Formula; Space group; Case; Functional; Remark; Result; experiment
CrRh6Ga5(100); #65; -; r2SCAN; -; E_vac − EF 4.81 eV; -
MgGa2SiN4; I-42m; -; r2SCAN; -; "energy separation to the next conduction band at the CBM 0.73 eV; smallest separation ΔE_min to the next band for near-edge hole states 0.48 eV; mh* along the lightest direction 0.83 mₑ; highest hole effective mass in any crystal direction 1.65 mₑ; energy separation between the VBM and the opposite-spin valence band edge 0.00 eV; vertical energy spacing from the valence band edge to the next band below 0.66 eV"; -
BaIn2; #74; -; r2SCAN; -; mean atomic volume 32.6 A^3/atom; -
Ca8Mo15O29(TeO3); #1; -; r2SCAN+U; -; "maximum atomic magnetic moment μ_max 1.76 μB; Js 0.00 T; E(lowest non-FM order) − E(FM) -87 meV per magnetic atom"; -
MgIn2S4; Fd-3m; -; r2SCAN; -; high-frequency dielectric constant ε∞ (r2SCAN) 5.60; -
Sr24HfTi7O40; #119; -; r2SCANh; -; formation enthalpy -3.20 eV/atom; -
Sc5Hf5Ge6; Amm2; face: (2 1 1); r2SCAN; 37% if the elements aren't told apart; fractional area of the dominant set of symmetry-equivalent faces on the Wulff polyhedron 28 %; -
ScFe10Si2; #71; -; r2SCAN; -; formation enthalpy -0.19 eV/atom; -
manganese orthovanadate (Mn3V2O8); #64; (130)-oriented surface; r2SCAN+U; -; surface formation energy 0.73 J/m^2; -
Ti3CuN; #63; -; r2SCAN; -; "shear modulus G 95 GPa; Young modulus 241 GPa"; -
Ta3Mo(114); #71; -; r2SCAN; -; surface formation energy 3.04 J/m^2; -
Sb3AsTe3; #166; -; r2SCAN+rVV10; -; magnetic moment 0.00 μ_B/atom; -
RbPbAsO4; #62; -; HSE06; -; calculated VBM–CBM gap 4.92 eV; -
SrThP2; #194; -; r2SCAN; -; "density ρ 5.71 g/cc; energy relative to competing phases 27 meV/atom; crystal binding energy relative to isolated atoms 5.23 eV/atom"; -
pseudowollastonite-type strontium metasilicate; -; -; HSEsol; -; magnetic moment 0.00 μ_B/atom; -
Sc5Te8; #12; -; r2SCAN; -; K0 36 GPa; -
Ag8Hg16In7MoSe32; P1; -; r2SCAN+rVV10; -; K0 42 GPa; -
Hg3BeSe4; P-43m; -; r2SCAN+rVV10; -; "density ρ 7.55 g/cc; energy relative to competing phases 53 meV/atom; crystal binding energy relative to isolated atoms 2.47 eV/atom"; -
YBi7Zn16V8O48; #1; -; r2SCAN; -; mean atomic volume 12.9 A^3/atom; -
PtTl3; #182; -; r2SCAN; -; magnetic moment 0.00 μ_B/atom; -
CuNiCr2O8(01-2); #2; -; r2SCAN+U+rVV10; about 1.1 eV more on a face of like energy; "ionization energy (IE) calculated with a semilocal XC functional 7.55 eV; electron affinity (semilocal DFT) 6.61 eV"; -
Sr3Ir; Cmcm; (041) surface; r2SCAN+rVV10; -; E_vac − EF 2.79 eV; -
In3AlSb4; #215; -; a search for surface states (r2SCAN+rVV10); -; semilocal-DFT surface bandgap 0.59 eV; -
Er2Co2Sn(001); #71; -; r2SCAN; -; ΔE_ads of undissociated H2 at the r²SCAN level -0.08 eV; -
TaPd; P4/nmm; -; r2SCAN; -; relative area of the {001} form in the equilibrium morphology 18.5 %; -
NiRhGe2; Pmc21; -; r2SCAN; -; "density ρ 8.96 g/cc; energy relative to competing phases 0 meV/atom; crystal binding energy relative to isolated atoms 4.88 eV/atom; DOS(EF) 0.36 per eV per atom"; -
CaGeN2(102); #122; -; r2SCAN; -; surface formation energy 1.61 J/m^2; -
CaRh6Si4; P-6m2; -; r2SCAN; -; formation enthalpy -0.96 eV/atom; -
AgCu7In8S16; #82; -; HSE06; -; mean atomic volume 21.9 A^3/atom; -
lead hexaselenohypodiphosphate (Pb2P2Se6); #14; -; r2SCAN+rVV10; -; "density ρ 6.06 g/cc; energy relative to competing phases -112 meV/atom; crystal binding energy relative to isolated atoms 3.37 eV/atom"; density 6.174 g/cm³ (monoclinic, X-ray)
CaRh6SiAs3(10-10); #187; -; RPA, on RPBE's structures; -; CO adsorption energy E_ads calculated within the random-phase approximation (RPA) -1.95 eV; -
strontium zinc tantalate (Sr3ZnTa2O9); #164; -; HSE06; -; "calculated smallest direct gap 5.29 eV; calculated band gap including spin-orbit coupling 4.91 eV"; -